First-principles data

Q: What does HSE06 + spin-orbit coupling give for In0.875Al0.125As0.125P0.875/In0.75Al0.25As0.4375P0.5625 on InP(001)?
A: The CBO (second layer − the first layer) is 0.022 eV, the VBO (first layer − the second layer) is -0.066 eV, the calculated band gap Eg of the first layer is 1.460 eV and the calculated band gap Eg of the second layer is 1.415 eV.

Task: estimate the r²SCAN with HSE06 band edges result for the interface between Fe3Si and Si(110) (remark: this method failed its lab check).
Answer: electron Schottky barrier 0.40 eV and hole Schottky barrier 0.72 eV

Task: estimate the r2SCAN meta-GGA result for an a-Ta0.6Si0.4O2.3/In2AsP stack (remark: a learned potential made the glass; this method failed its lab check).
Answer: insulator mass density ρ 5.042 g/cc and ε∞ of the gate dielectric 3.119

Task: estimate the r²SCAN+rVV10 with HSE06 band edges result for Al2O3(100) [C2/m] with a HfTe2(0001) [P-3m1] overlayer (remark: this method failed a lab check: a barrier's change between two metals on one substrate).
Answer: electron Schottky barrier 3.60 eV and hole Schottky barrier 3.03 eV

Q: What does r²SCAN+rVV10 with HSE06 band edges give for InOF(101) [Fddd] with a RuAl(110) [Pm-3m] overlayer (remark: this method failed a lab check: a barrier's change between two metals on one substrate)?
A: The electron Schottky barrier is -0.25 eV and the hole Schottky barrier is 3.40 eV.

Task: estimate the r²SCAN+rVV10 with HSE06 band edges result for the MgAs4(100) [P4_12_12]/CdZnTe2(100) [P-4m2] [zincblende (110)] interface.
Answer: VBO (film − the substrate) -0.22 eV and CBO (film − the substrate) -0.34 eV

Q: What does r²SCAN+rVV10 give for Ti2AlN(0001) [P6_3/mmc] deposited on MgAl2O4(111) [Fd-3m]?
A: The shortest nearest-neighbor distance across the interface is 2.12 Å.

Q: What does r2SCAN meta-GGA give for an a-SiO2/largely crystalline HfO2 stack with a dipole layer of 75% Ti/25% Li oxide (remark: a learned potential made the glass)?
A: The threshold voltage shift is -0.454 V, the extra thickness is 2.073 Å and the formation energy E_f per cation (crystalline oxide reference) is -0.044 eV.

Q: What does r²SCAN+rVV10 give for Ni3Ge(110) [Pm-3m] deposited on MoTe2(001) [P2_1/m]?
A: The ideal work of separation is 1.93 J/m^2, the shortest nearest-neighbor distance across the interface is 2.45 Å and the contact potential difference V_CPD is -0.14 eV.

Task: estimate the r²SCAN+rVV10 with HSE06 band edges result for P-3m1 La2O3(01-11) on I-42m Cu2ZnGeS4(001).
Answer: VBO (film − the substrate) -1.93 eV and CBO (film − the substrate) 1.69 eV

Q: What does r²SCAN+rVV10 give for NiAl(110) on an anti-CdI2-structured Nb2C(0001) substrate?
A: The ideal work of separation is 4.29 J/m^2, the min(W_sep, 2γ_metal) is 4.00 J/m^2, the wetting angle is 0 degrees and the film–substrate separation is 2.19 Å.

Q: What does r²SCAN+rVV10 give for Al(111) on a FeSi-structured CoSi(110) substrate?
A: The film–substrate separation is 1.34 Å.